First-principles data

Calculations on AcNi (space group #194) with PBEsol yield a magnetization M of 0.00 μB per atom.

With r2SCAN+rVV10, we obtain for Rb2TlInBr6 (space group #225) a hole effective mass in the heaviest direction of 0.58 m_0, a separation ΔE between the top valence band and the next lower band at the hole band edge of 1.08 eV, a smallest vertical gap to the next band up among states near the conduction band edge of 2.81 eV, a minimum VB1–VB2 splitting over states near the VBM of 0.98 eV, an energy separation between the CBM and the opposite-spin conduction band edge of 0.00 eV and an energy separation between the VBM and the opposite-spin valence band edge of 0.00 eV.